Calculated properties

monoclinic HfO2, rhodium interstitial defect (Rh_i), charge 0, spin 1/2, about C1 symmetry, nucleus: O with 3 Hf at 2.09 to 2.15 Å and 1 Rh at 2.17 Å, 2.17 Å from the atom with the most spin by DD-PBE0 on HSE06 geometries (remark: this charge is never the stable one) => ¹⁷O isotropic hyperfine coupling constant -31.7 MHz, anisotropic part b of the ¹⁷O hyperfine interaction (A∥ = a_iso + 2b) -9.03 MHz, nuclear quadrupole coupling constant of ¹⁷O -2.41 MHz, N↑ − N↓ in the atom's Voronoi cell 0.054 electrons
alpha-quartz SiO2 (P3_221), potassium interstitial defect (K_i), charge 0, spin 1/2, about C1 symmetry, nucleus: O with 2 Si at 1.59 to 1.72 Å and 1 K at 2.46 Å, 1.72 Å from the atom with the most spin by r²SCAN on HSE06 geometries (remark: this charge is never the stable one; in a test radical the isotropic part was over 25% off the all-electron value) => ¹⁷O isotropic hyperfine coupling constant -26.4 MHz, anisotropic part b of the ¹⁷O hyperfine interaction (A∥ = a_iso + 2b) -2.59 MHz
theta-Al2O3, magnesium on the aluminum site neighboring a hydrogen interstitial defect (Mg_Al–H_i), charge +1, spin 1/2, on the Al site with 6 O at a mean 1.93 Å, about C1 symmetry, nucleus: O with 3 Al at 1.77 to 1.87 Å, 2.63 Å from the atom with the most spin by DD-PBE0 on HSE06 geometries (remark: HSE06, which gave the structure, may spread the hole too far) => ¹⁷O isotropic hyperfine coupling constant -10.5 MHz, anisotropic part b of the ¹⁷O hyperfine interaction (A∥ = a_iso + 2b) -8.10 MHz, nuclear quadrupole coupling constant of ¹⁷O 4.02 MHz, N↑ − N↓ in the atom's Voronoi cell 0.043 electrons
rutile TiO2 (P4_2/mnm), iridium on the titanium site (IrTi), charge 0, spin 1/2, about C2h symmetry, nucleus: O with 3 Ti at 1.95 to 1.98 Å, 4.08 Å from the atom with the most spin, mean of 4 alike by PBEsol on HSE06 geometries => ¹⁷O isotropic hyperfine coupling constant -0.34 MHz, anisotropic part b of the ¹⁷O hyperfine interaction (A∥ = a_iso + 2b) -0.58 MHz, nuclear quadrupole coupling constant of ¹⁷O 1.01 MHz, N↑ − N↓ in the atom's Voronoi cell 0.003 electrons